Within PBE, the (10$\bar{1}$0) facet of hexagonal close-packed aluminum (14.8 Å thick) is found to have a work function of 4.23 eV. Experiment gives Al (phase not stated) a work function of 4.2 eV (average over surfaces).
Within PBE, Hg$_2$Mg$_3$Zn$_3$S$_4$Se$_4$ [P1] is found to have an average distance d$_{avg}$ from Mg to the 4 nearest atoms of 2.526 Å.
Within PBEsol, SnPbGe$_2$ [Pmn2$_1$] (remark: doubtful) is found to have an electronic density of states near the Fermi level (within about 0.2 eV) of 0.113 states/eV per atom.
In2AlGa2As4Sb [Cm] was studied in PBE, where its formation energy from the elements equals -0.29 eV/atom.
A freestanding sheet of ZrSSe [P3m1] (2 layers thick) was studied in PET-MAD-S 1.6+D3(BJ) (machine-learned potential), where its energy of cleavage equals 0.35 J m-2.
Within PBE, the (11$\bar{2}$0) facet of GaAl$_3$PAs$_3$ [R3m] (4.0 Å thick) is found to have a mean nearest-neighbour distance of 2.379 Å, a height difference between the highest and lowest nuclei in the film of 2.546 Å and a shortest interatomic distance d$_{min}$ of 2.308 Å.
Within PET-MAD-S 1.6 (machine-learned potential), HfZr4Nb2N7 [C2/m] is found to have a bulk modulus of 223 GPa.
In$_3$Ga$_2$AlN$_6$ [Cm] was studied in PBE0, where its calculated widest gap in the density of states around E$_F$ equals 2.480 eV and its calculated highest occupied to lowest unoccupied eigenvalue gap equals 2.480 eV.